DFT results

Crystal & Case & Method & Remark & Segregation energy at the most favourable site relative to the corresponding bulk CoSi$_{2}$ site, negative if bound [eV] \\
\hline
Ru on the Co site at the Σ3 (112)[1$\bar{1}$0] symmetric tilt GB in CaF₂-type CoSi$_{2}$ & solute coverage of 0.96 nm⁻² & GGA-PBEsol & not checked against measurements & -0.95 \\